First-principles data

rhombohedral Pb2Hg2SSe3 (space group R3m, No. 160) by HISS+SOC → calculated energy gap 0.91 eV
V2Cr3Ru (space group R-3m) by DFT-LDA → calculated energy gap 0.00 eV